Simulation summary

C-site Si at the C-core 90° partial (Shockley type, basal plane) in SiC (space group P6_3mc) (4H polytype, Burgers vector 1/3⟨1-100⟩, line along ⟨11-20⟩, glide plane (0001), core structure: glide set, with the double-period reconstruction, one defect per 12.3 Å of line) was studied in HSE06 on r2SCAN geometries (remark: the same calculation in r2SCAN missed its lab check in Si), where its dislocation binding energy for a Fermi level 0.49 eV above the valence band maximum, positive if attractive equals 3.55 eV and its dislocation binding energy for a Fermi level 2.91 eV above the valence band maximum, positive if attractive equals 3.05 eV. A N-for-O substitution neighboring a N-for-O substitution in anatase (TiO2) (charge -1, spin 1/2, about C1 symmetry, nucleus: N with 3 Ti at 1.96 to 2.05 Å, part of the defect and with the most spin) was studied in DD-PBE0 on HSE06 geometries (remark: this charge is never the stable one), where its isotropic hyperfine parameter A_iso of ¹⁴N equals 16.9 MHz, its axial part b of the ¹⁴N hyperfine interaction (A∥ = a_iso + 2b) equals 32.6 MHz, its ¹⁴N quadrupole coupling constant e²qQ/h equals 5.51 MHz and its Voronoi atomic spin population ρ equals 0.743 electrons. NbN (space group Fm-3m) (in tension along [211], other stresses relaxed) was studied in r²SCAN (remark: in r2SCAN the structure is unstable, or nearly so, even before it's strained), where its Young's modulus E in the linear elastic regime equals 224 GPa. a 6-atom Pd cluster on bare β-Si3N4(0001) (lowest form found, unreacted with the surface) was studied in HSE06+D3(BJ)//r2SCAN+rVV10 (remark: the same calculation in r2SCAN+rVV10 missed its lab check; a larger cell may hold a lower, longer shape; the surface is metastable, as it has a lower form; the flat form isn't level), where its energy gain per atom on clustering of isolated adatoms (positive if clustering is favourable) equals -0.01 eV, its cohesive energy per atom of the adsorbed cluster, including its bonding to the surface, vs. free atoms (positive = bound) equals 3.74 eV and its ΔE of fission into supported clusters of size 4 and 2 equals -0.49 eV. N_O with added H near the a-Al2O3/a-InGaZnO4 interface (2.7 Å into the amorphous InGaZnO4 from interface 2) was studied in HSE06 (remark: one site in one model; the defect moves or rebonds away from this site; an unsure charge correction; the passivant doesn't stay bonded at the defect; a nearby site is lower; a lower state of another sort isn't counted; includes a wider rearrangement of the stack; not checked against measurements), where its energy gain on capture of a free H atom (positive if bound) without change of the charge state +5 equals 3.21 eV, its binding energy with respect to atomic H (positive = exothermic binding) at EF = EV of amorphous InGaZnO4 equals 4.93 eV and its binding energy of H relative to a free H atom (positive if bound), Fermi level at midgap of amorphous InGaZnO4 equals 3.62 eV. Within PBEsol ΔSCF on r2SCAN+rVV10 geometries, an O atom (bonded to C and Ti) of intact adsorbed Ti(OiPr)4 on bare Ru(0001) (coverage 0.63 per nm²) (remark: not checked against measurements; a charge-transfer final state, so the main line may lie higher) is found to have a core-level O 1s binding-energy shift (relative to O bonded to C and Ti in gaseous Ti(OiPr)4, after adding the adsorbate-free surface's work function) of 0.15 eV. Within r2SCAN+rVV10, a cell of 16 CaO formula units in the NaCl structure with 1 Sr substituting for Ca (stress-free, space group Im-3m, pseudocubic axes a ≤ b ≤ c) (remark: not checked against measurements) is found to have a lattice parameter along the a axis of 4.802 Å, a b of 4.802 Å, a unit-cell edge length c of 4.802 Å and a volume per f.u. of 27.69 Å³. the aqueous reaction H2O + C6H10O3Si2 (SMILES O[Si](O)(O[SiH3])c1ccccc1) → SiH3(OH) + C6H8O3Si (SMILES O[Si](O)(O)c1ccccc1) (undissociated molecules at 1 mol/L in pure water, no explicit solvent) was studied in DLPNO-CCSD(T)/CBS//B3LYP-D4 plus ωB97M-V/SMD solvation (remark: checked against only a few measurements), where its ΔrG(25 °C) equals 7.6 kJ/mol. a wurtzite Al0.67Sc0.33N(0001) thin-film capacitor with its top and bottom Pd(001) electrodes shorted together (8 cation planes thick, ordered alloy with zigzag chains of the rarer cation, fcc Pd strained to fit the film, abrupt single-domain model) was studied in spin-polarized r2SCAN+rVV10 on geometries relaxed without spin (remark: the same calculation in HSE06 missed its lab check; the electrode is strained by up to 6.7%; an electrode reconstructed), where its n-type SBH (polarization away from the interface) equals 2.03 eV, its electron Schottky barrier height with polarization pointing toward the interface equals 1.47 eV, its φBp at the interface where P points from the electrode into the film equals 1.10 eV and its EF − EV at the interface that the polarisation points towards equals 1.67 eV. An S atom (bonded to O and 2 Cl) of intact adsorbed SOCl2 on amorphous HfO2 with 6.7 OH per nm² (coverage 0.84 per nm²) was studied in r2SCAN ΔSCF on r2SCAN+rVV10 geometries (remark: not checked against measurements; one small patch, and a learned potential made the glass; at best metastable, as a reacted form is lower; less sure, as electrons probably drifted into a level that the hole pulls down), where its S 2p3/2 CLS (ref. S bonded to O and 2 Cl in SOCl2 gas) equals -2.02 eV and its final-state (screening) contribution to the S 2p3/2 binding-energy shift relative to S bonded to O and 2 Cl in gaseous SOCl2 equals -1.97 eV. Within r2SCAN+rVV10, the etch step *GaF + HF(g) → *GaF-F + H (on 1 Sb), where F is shared with Ga (HF splitting its H-F bond; once the site has reacted with 1 HF) on bare (110)-oriented GaSb substrate (1.58 nm² cell) (remark: not checked against measurements) is found to have an energy barrier from the adsorbed reactants to the transition state of 0.71 eV, an energy of the transition state with respect to the infinitely separated reactants of -0.12 eV and a backward activation energy Ea,b of 0.31 eV. Within HSE06-D3//r2SCAN+rVV10, Ta(NMe2)5 adsorbed on bare GaAs(110) (coverage 0.74 per nm², intact) (remark: the same calculation in r2SCAN+rVV10 missed its lab check) is found to have an electronic adsorption energy ΔE_ads, exothermic negative of -1.66 eV. Within r²SCAN, W migration by the vacancy mechanism in Mo3Si (space group Pm-3n) (on Mo's site, paired with a vacancy of Mo) is found to have a Bader charge on W at the saddle point of 0.08 e, a local magnetic moment on W in the transition state of 0 Bohr magnetons, a saddle-point relaxation volume of -1.8 Å³, a minimum W-Mo distance at the transition state of 2.46 Å and a minimum W-Si distance at the transition state of 2.62 Å. the reaction Ir(C2H4)2(acac)* → Ir(C2H4)(acac)* + C2H4* on Ir(211) precovered with 1.6 acac per nm² (1.82 nm² cell, acac: acetylacetonate) was studied in r2SCAN+rVV10//rev-vdW-DF2 (remark: the same calculation in rev-vdW-DF2 missed its lab check on clean surfaces' barriers; the layer has a lower arrangement that the search missed; the barrier may be too high, as the path starts above the reactants' lowest state; the layer rearranges into a higher form than its reference, and a lower one may exist; the search may have missed a lower arrangement of the layer; DFT didn't follow the whole path; the clean surface's value is doubtful), where its change in apparent activation energy relative to the clean surface, both measured from the gas phase equals 1.55 eV. Within G0W0@ωB97X-D3(BJ)//ωB97X-D3(BJ), gaseous W(NH2)3 (name: triamidotungsten) (remark: not checked against measurements) is found to have an EB of occupied level 1 (numbered from the HOMO, degenerate levels grouped) of 7.3 eV, an EB of occupied level 2 (numbered from the HOMO, degenerate levels grouped) of 8.0 eV, an EB of occupied level 3 (numbered from the HOMO, degenerate levels grouped) of 8.8 eV, an EB of occupied level 4 (numbered from the HOMO, degenerate levels grouped) of 9.9 eV, an EB of occupied level 5 (numbered from the HOMO, degenerate levels grouped) of 12.9 eV and an EB of occupied level 6 (numbered from the HOMO, degenerate levels grouped) of 13.2 eV. Within HSE06, the fluorine-on-oxygen substitutional defect in amorphous indium-gallium-zinc oxide (In:Ga:Zn molar ratio of 1:1:2) (mean over sites) (remark: a learned potential made the glass; not checked against measurements; a lower hop is often missed; one hop doesn't show how mobile it is; the sites that gave a value needn't be typical) is found to have a lowest barrier to a single site-to-site hop of F, q = +1 of 1.62 eV. Within r2SCAN+rVV10, the reaction O-H* + ZnMe2 → O-ZnMe* + CH4 (first ligand exchange) on hydroxylated rutile SnO2(110) at terminal and bridging OH coverages of 4.7 and 4.7 per nm² (1.29 nm² cell) (remark: not checked against measurements; sensitive to the slab's thickness) is found to have an E_ads of the unreacted molecule (negative = bound) of -0.51 eV, a net reaction energy including product desorption, from separated reactants to separated products of -1.67 eV, a ΔE_rxn from the separated reactants to the adsorbed products, prior to desorption of -1.85 eV and a ΔE_des of the gaseous product of 0.18 eV. amorphous HfSiO4 with one added Mn atom (charge 0, mean over cells) was studied in PBEsol on r2SCAN geometries (remark: not checked against measurements; a learned potential made the glass; a lower path may be missing), where its activation barrier for moving 10 Å from the ground-state site equals 1.84 eV. Within r2SCAN+rVV10, the band of the antisymmetric Si-C stretch of CH3 bonded to Si (one mode per cell) at the reacting site after the step O-H* + O-SiMe2(NMe2)* → (O)2SiMe2* + HNMe2 (earlier: SiMe2(NMe2)2 binds at O-H and loses NMe2 as HNMe2) on hydroxylated α-Al2O3(0001) (15.3 bridging OH/nm²) (1.4 nm² cell) (remark: such values missed their lab check in r2SCAN+rVV10; the product may have lower forms) is found to have a harmonic vibrational frequency of 688 cm⁻¹ and a harmonic wavenumber after deuteration (H → D) of 580 cm⁻¹. Within HSE06, V_O in a-In-Ga-Sn-O (In:Ga:Sn = 1:1:1) (mean over 3 sites with 3 In + 1 Sn around the O site, Fermi level at the conduction band minimum, against ½O2) (remark: a learned potential made the glass; not checked against measurements) is found to have a ΔEf (charge +2) of 2.28 eV. An O atom (bonded to 1 Ga and 2 Zn; 2.88 Å from the defect) at an O vacancy holding two H (charge +2; as one H on metal and a hydroxyl; the missing O was bonded to 1 Ga and 3 Zn; nearest metals Ga at 1.7 Å, Zn at 2.1 Å, Zn at 2.1 Å, Zn at 2.3 Å and Zn at 3.4 Å) in amorphous Ga-Zn mixed oxide with a molar Ga-to-Zn ratio of 1:5 was studied in r²SCAN (remark: such values missed their lab check; a learned potential made the glass), where its ¹⁷O quadrupolar coupling constant C_Q equals 3.70 MHz and its electric field gradient asymmetry parameter equals 0.03. the reaction Sc(cyclo[C(CH2)CHCHCHCH])(MeCp)2* → Sc(MeCp)2* + cyclo[C(CH2)CHCHCHCH]* on Al/Sc-terminated Al3Sc(111) was studied in rev-vdW-DF2 (remark: this method missed its lab check; a bond is so stretched that an adsorbate may be little more than its pieces; an adsorbate's ring lies on the surface, and has nearly left its metal; the surface itself rearranges), where its activation energy from the adsorbed reactant equals 0.35 eV. Within ωB97M-V//ωB97X-D3(BJ), the gas-phase abstraction Sc(N(CH3)2)3 + OH → Sc(CH3NCH2)(N(CH3)2)2 + H2O is found to have an Eckart κ(T) for the highest transition state at T = 100 °C of 1, an Eckart κ(T) for the highest transition state at T = 200 °C of 1, an Eckart κ(T) for the highest transition state at T = 300 °C of 1 and an Eckart κ(T) for the highest transition state at T = 400 °C of 1. the gas-phase ligand exchange HfH2(CH3O)2 + SiH4 → HfH3(CH3O) + SiH3OCH3 was studied in ωB97M-V//ωB97X-D3(BJ) (remark: not checked against measurements; the saddle lies below the separated products), where its Δ‡H at 298 K (singlet PES, referenced to separated reactants) equals 57.0 kJ/mol.